DFT results

compound; space group; system; functional; remark; formation enthalpy [eV]
InGa₅As₅Sb; Pm, #6; neutral Ga vacancy (site 5 of 5), 24-atom cell, from the pure elements; r2SCAN; doubtful; 2.52
RhBi₄; C2/m, #12; neutral interstitial N atom, 30-atom cell, Rh-rich; r2SCAN; -; 2.05
Sc2HfS4; Cmmm; neutral Sc vacancy, 28-atom cell, from the pure elements; PET-MAD-S 1.6 (machine-learned potential); -; 2.16
In₇PAs₄Sb₂; R3m, #160; neutral In antisite on the As site (site 4 of 4), 42-atom cell, from the pure elements; MACE-MPA-0 (machine-learned potential); -; 1.34
Mg₂HfO₄; I4₁/amd, #141; neutral Mg antisite on the Hf site, 28-atom cell, from the pure elements; MACE-MPA-0 (machine-learned potential); -; 5.07
TaFePt₁₄; P4/mmm, #123; neutral Pt vacancy (site 1 of 5), 32-atom cell, from the pure elements; PBEsol; -; 1.00
VB₂F₈; C2/m, #12; neutral interstitial Cu atom, 33-atom cell, from the pure elements; HSE06+D3(BJ); doubtful: it includes the strain energy of another functional's geometry; 3.76
Hf₄TiCN₄; I4/m, #87; neutral Ti antisite on the Hf site, 30-atom cell, from the pure elements; PBEsol; -; 0.13
Cd₅STe₄; I-4m2, #119; neutral Cd vacancy (site 2 of 3), 30-atom cell, from the pure elements; LDA; doubtful: it includes the strain energy of another functional's geometry; 2.82
HfTi₃VN₅; Cm, #8; neutral vanadium antisite on the Ti site (site 3 of 3), 30-atom cell, from the pure elements; rVV10; doubtful: it includes the strain energy of another functional's geometry; 1.40
Pt₂CuGa; I4/mmm, #139; neutral Cu vacancy, 32-atom cell, from the pure elements; r2SCAN; -; 0.52
Sc₄As₃Se; Cmmm, #65; neutral Se vacancy, 32-atom cell, from the pure elements; PBEsol; -; 4.09